Computed values

We ran r²SCAN on L12 FeNi<sub>3</sub> (#221) and found that its 1D u<sub>rms</sub>(Fe) at 0 K is 0.039 angstrom and its 1D u<sub>rms</sub>(Ni) at 0 K is 0.038 angstrom.

We ran r2SCAN+rVV10 on orthorhombic BaYAgSe<sub>3</sub> (#63) (T = 300 K) and found that its median speed of heat-carrying phonons along the highest-κ direction is 1.7 km s⁻¹ and its τ<sub>median</sub> of heat carriers along the axis of largest κ is 9.5 ps.